At the r²SCAN level, MoCr4Ga in #216 (remark: metallic, and in good metals electrons carry most of the heat) shows a bulk over shear modulus of 2.34, a longitudinal sound speed of 6.79 km/s, a transverse sound speed of 3.54 km/s, a mean sound speed of 3.97 km/s, a Debye temperature of 507 K and a minimum lattice thermal conductivity of 1.4 W/(m K).